rhombohedral SnGeIn4Se8 (R3m), neutral V(Se) defect (next to 4 In), 28-atom supercell, referenced to the pure elements | PET-OMAD-S (machine-learned potential) | defect formation energy 1.6 eV
monoclinic Ta5Ti3C8 (C2/m), neutral V(C) defect (site 3 of 3), 32-atom supercell, referenced to the pure elements | MACE-MPA-0 (machine-learned potential) | defect formation energy 0.7 eV
RbLiTeCl6 (P312), neutral Kr interstitial, 27-atom cell, from the pure elements | HSE (remark: doubtful: it includes the strain energy of another functional's geometry) | defect formation energy 0.6 eV
SrZnC2N4 (P21/m), neutral C-on-Zn antisite, 32-atom cell, from the pure elements | r²SCAN | defect formation energy 3.7 eV
hexagonal Mg3Zr (P6_3/mmc), neutral V(Mg) defect, Zr-rich limit, 24-atom supercell | GGA-PBEsol | defect formation energy 2.1 eV
orthorhombic Sc2IrPt (Cmmm), neutral H(i) defect, 32-atom supercell, referenced to the pure elements | optPBE-vdW (remark: doubtful: it includes the strain energy of another functional's geometry) | defect formation energy 0.2 eV
trigonal In5AlN6 (P3m1), neutral Al(In) defect (site 4 of 5), 36-atom supercell, referenced to the pure elements | TPSS (remark: doubtful: it includes the strain energy of another functional's geometry) | defect formation energy -3.2 eV
cubic BaZn3P3 (Pm-3n), neutral V(P) defect, 28-atom supercell, referenced to the pure elements | r²SCAN+SOC | defect formation energy 1.7 eV